First-principles data

crystal & case & functional & remark & direct multiphonon capture cross-section at 300 K (electron capture at charge 0) [cm²] \\
\hline
monoclinic HfO2 & Tc-for-Hf substitution, total spin moment of 3 μB in the 0 charge state and 2 μB in the -1 charge state & HISS + one-dimensional multiphonon theory with HSE06 coupling & from an extrapolated curve; depends on where the coupling is taken; such values missed their lab check badly, and real capture can be far faster & 4.7e-18 \\